Formula; Case; Method; Force pulling the Au back (at 24.9 fs) [eV/Å]; Force pulling the Au back (at 52.64 fs) [eV/Å]; Force pulling the Au back (at 83.38 fs) [eV/Å]; Force pulling the Au back (at 112.35 fs) [eV/Å]; Force pulling the Au back (at 154.35 fs) [eV/Å]; Force pulling the Au back (at 202.35 fs) [eV/Å]
bare Au(100); recoil ejection of Au from the surface, kick along the outward normal to the Au atom, which has 8 Au-Au bonds to the surface and is outermost, 1.35 nm² cell at 0 K, one trajectory after a recoil of 4.465 eV; r2SCAN molecular dynamics; 1.04; 1.37; 1.49; 1.42; 1.25; 0.95